{"compound": "Sc4C", "space_group": "#164", "method": "DFT-r2SCAN", "ρλ product along the least favorable axis [×10⁻¹⁶ Ω m²]": 294, "transport spin polarization [%]": -25}
{"compound": "Ga3AgPd5", "space_group": "#193", "method": "DFT-r2SCAN", "ρλ product along the least favorable axis [×10⁻¹⁶ Ω m²]": 14.6}
{"compound": "Mg4In5", "space_group": "I4/mmm", "method": "DFT-r2SCAN", "ρλ product along the least favorable axis [×10⁻¹⁶ Ω m²]": 11.4}
{"compound": "Ga3AuY2", "space_group": "#69", "method": "DFT-r2SCAN", "ρλ product along the least favorable axis [×10⁻¹⁶ Ω m²]": 29.3}
{"compound": "AuCoHf4P2", "space_group": "#6", "method": "DFT-r2SCAN", "ρλ product along the least favorable axis [×10⁻¹⁶ Ω m²]": 90.2}
{"compound": "Bi2CuHf6", "space_group": "#189", "method": "DFT-r2SCAN", "ρλ product along the least favorable axis [×10⁻¹⁶ Ω m²]": 57.2}
{"compound": "AlZnIr2Ni2Ti2", "space_group": "#115", "method": "DFT-r2SCAN", "ρλ product along the least favorable axis [×10⁻¹⁶ Ω m²]": 64.2}
{"compound": "Sc3InO", "space_group": "Imma", "method": "DFT-r2SCAN", "ρλ product along the least favorable axis [×10⁻¹⁶ Ω m²]": 47.1}
{"compound": "Rh3V2Ge", "space_group": "#65", "method": "DFT-r2SCAN", "ρλ product along the least favorable axis [×10⁻¹⁶ Ω m²]": 38.8, "transport spin polarization [%]": -14}
{"compound": "Mg3PtGa", "space_group": "P21/c", "method": "DFT-r2SCAN", "ρλ product along the least favorable axis [×10⁻¹⁶ Ω m²]": 18.6}
{"compound": "ZnRuY", "space_group": "#62", "method": "DFT-r2SCAN", "ρλ product along the least favorable axis [×10⁻¹⁶ Ω m²]": 35.1}
{"compound": "CaLa2Ga", "space_group": "Cmcm", "method": "DFT-r2SCAN", "ρλ product along the least favorable axis [×10⁻¹⁶ Ω m²]": 82.6}